First-principles data

We ran PBEsol on randomly distributed substitutional Sn on Al sites in nickel monoaluminide (space group Pm3̄m) (50% of Al sites, equivalent to 25.0 per 100 total lattice sites) (remark: the lattice partly rebuilt itself on relaxing; a cell changed shape, which a film might not allow) and found that its shortest distance from Al to the nearest Al is 2.66 Å, its shortest distance from Al to the nearest Sn is 2.67 Å, its shortest distance from Al to the nearest Ni is 2.33 Å, its shortest distance from Sn to the nearest Sn is 2.86 Å, its shortest distance from Sn to the nearest Ni is 2.44 Å and its shortest distance from Ni to the nearest Ni is 2.46 Å. When atomic site-swapping disorder in ruthenium aluminide (space group Pm3̄m) (degree of long-range order 0.91 on a scale from 0 (random) to 1 (ordered), ferromagnetic initial guess) is calculated with PBEsol, the shortest distance from Al to the nearest Al is 2.60 Å, the shortest distance from Al to the nearest Ru is 2.45 Å and the shortest distance from Ru to the nearest Ru is 2.49 Å. We ran PBEsol on a-Ni₅Al₃ (melt-quenched, ferromagnetic initial moments) (remark: a learned potential made the glass) and found that its shortest distance from Al to the nearest Al is 2.52 Å, its shortest distance from Al to the nearest Ni is 2.21 Å and its shortest distance from Ni to the nearest Ni is 2.24 Å.